{"compound": "Ta8Nb2Pd", "space_group": "C2/m", "system": "under uniaxial strain of +1.6% in the [010] direction", "method": "r2SCAN", "density of states within about 0.4 eV of the Fermi level [states/eV per atom]": 0.928, "energy relative to the unstrained cell [meV/atom]": 2.272, "uniaxial stress, positive in tension [GPa]": 2.578}
{"compound": "Ba3SrMg2Si4O14", "space_group": "Cm", "method": "r2SCAN", "volume [Å³ per atom]": 15}
{"compound": "Co4Au5", "space_group": "I4/mmm", "system": "↑↓↑↓ spin stacking of (001) planes", "method": "r2SCAN", "magnetic moment [μB per atom]": 0.0}
{"compound": "CBr4 (carbon tetrabromide)", "space_group": "I-42m", "method": "HISS+SOC", "calculated band gap [eV]": 4.8}